{"compound": "barium nickel niobium oxide Ba3NiNb2O9", "space_group": "P-3m1", "method": "r²SCAN+U shifted to the HSE06 gap", "E_onset (direct absorption, α = 1/μm) [eV]": 4.61, "theoretical absorption onset relative to the band gap [eV]": 0.29, "E_onset (direct absorption, α = 10/μm) [eV]": 4.84, "α_direct at λ = 589 nm [per μm]": 0.00, "ideal PCE at 0.5 μm absorber thickness (direct transitions only) [%]": 0.0}
{"compound": "strontium zinc bromide Sr2ZnBr6", "space_group": "P2_1/c", "method": "r²SCAN+rVV10 shifted to the HSE06 gap", "E_onset (direct absorption, α = 1/μm) [eV]": 5.02, "theoretical absorption onset relative to the band gap [eV]": 0.14, "E_onset (direct absorption, α = 10/μm) [eV]": 5.36, "α_direct at λ = 589 nm [per μm]": 0.00, "ideal PCE at 0.5 μm absorber thickness (direct transitions only) [%]": 0.0}